Simulation summary

## ScCuSnS3 (Cmc21)
SCAN0 results
calculated maximum bandgap in the neighbourhood of the Fermi energy: 2.757 eV
calculated energy gap between occupied and unoccupied states: 2.757 eV

## triclinic Y6CoBr10(001) surface (P-1, no. 2), film 8.4 angstroms in thickness
optB88-vdW results
ionization potential (IP): 3.96 eV

## Mn5Fe3Co4Sn2Si2 (I-42m)
HSE06 results
remark: doubtful: the cell isn't fully relaxed
N(E) within ~0.4 eV of EF: 0.305 states/eV per atom
electron spin polarization in an energy window around EF: -42.91 %
maximum spin magnetic moment on a single atom: 4.290 Bohr magnetons

## bcc V, substitutional Ag dopant, 1-in-54 replacement
r2SCAN+rVV10 results
remark: doubtful: it includes the strain energy of another functional's geometry
substitution energy: 0.46 eV

## tetragonal Mn4CuAl5 (P4/mmm, no. 123)
PBEsol results
lowest optical-branch frequency at the BZ center (negative for an imaginary mode): 90.91 cm⁻¹

## 9R Cu(10-11) surface, film 10.8 angstroms in thickness
LDA results
remark: doubtful: it includes the strain energy of another functional's geometry
surface energy γ: 1.81 J/m²
measured: Cu (Fm-3m): mean surface energy 1.73 J/m² (at high temperature, zero creep)

## triclinic Sn3Si5C2Ge6 (P1, no. 1)
HSE06 results
calculated maximum bandgap in the neighbourhood of the Fermi energy: 0.285 eV
calculated energy gap between occupied and unoccupied states: 0.285 eV

## monoclinic Sn2GeS2Se4 (C2/m, no. 12)
rVV10 results
V/N: 24.6 A^3/atom

## V4HfTiO10 (Amm2), neutral O vacancy (next to 1 Hf and 2 V), 48-atom cell
r2SCAN results
remark: doubtful: two programs disagree under PBEsol
net spin magnetic moment per cell: 24 Bohr magnetons

## monoclinic Li2CaBr4 (C2/m, no. 12), S at the Br position (3-fold site), 1-in-20 replacement
PBEsol results
remark: doubtful: it relaxed to a cell whose proportions differ from the given one's by over 8%
net spin magnetic moment per cell: 1 Bohr magnetons
maximum spin magnetic moment on a single atom: 0.607 Bohr magnetons

## orthorhombic In5Al (Cmmm, no. 65)
PET-OMat-S (machine-learned potential) results
remark: doubtful: it relaxed to a cell whose proportions differ from the given one's by over 8%
heat of formation: 0.08 eV per atom

## monoclinic RbGeF2Cl(010) surface (P2_1/m, no. 11), film 18.0 angstroms in thickness
SG4 results
ionization potential (IP): 5.78 eV

## orthorhombic Ta6W5Ru(001) surface (Immm, no. 71), film 6.8 angstroms in thickness
r2SCAN results
nearest-neighbor distance averaged over all atoms: 2.738 angstrom
distance between the top and bottom atomic planes of the slab: 4.444 angstrom
smallest interatomic separation: 2.731 angstrom

## cubic TiFeIrGa(110) surface (F-43m, no. 216), film 8.4 angstroms in thickness
PBEsol results
N(E) within ~0.2 eV of EF: 0.711 states/eV per atom
electron spin polarization in an energy window around EF: -51.92 %
maximum spin magnetic moment on a single atom: 1.739 Bohr magnetons

## Sc2PtPdGa4 (Amm2), (010) surface, 6.3 Å film
r2SCAN results
surface energy γ: 1.62 J/m²

## orthorhombic FeAl(001) surface (Imma, no. 74), film 8.2 angstroms in thickness
PBEsol results
surface energy γ: 1.89 J/m²

## orthorhombic Cs8AgAuBr6 (Immm, no. 71)
vdW-DF2 results
enthalpy of mixing ΔH_mix from the Cmmm end members Cs4AuBr3 and Cs4AgBr3: 0.101 meV/atom

## tetragonal Y2IrRh (P4/mmm, no. 123)
TASK results
N(E) within ~0.4 eV of EF: 0.364 states/eV per atom

## Sc4AgZnGa2 (R-3m), La substituting for Sc (8-fold site), 1 in 16
r2SCAN+D3(BJ) results
N(E) within ~0.4 eV of EF: 0.668 states/eV per atom

## C15 TiCo2, Al at the Ti position, 1-in-8 replacement
optB86b-vdW results
N(E) within ~0.4 eV of EF: 1.415 states/eV per atom

## KScSe2 (R3m), (11-20) surface, 13.8 Å film
HSE12s results
electron affinity: 2.36 eV

## tetragonal Rh3NiZn4 (P4/mmm, no. 123), Ag at the Rh position (8-fold site), 1-in-12 replacement
r2SCAN results
remark: doubtful
N(E) within ~0.4 eV of EF: 0.474 states/eV per atom

## monoclinic In3GaSbAs3 (Pm, no. 6)
HSE06 results
heat of formation: -0.24 eV per atom

## rhombohedral HfZrCS (R3m, no. 160), neutral S interstitial, 28-atom simulation cell
r2SCAN results
maximum change in position of a host atom: 0.465 angstrom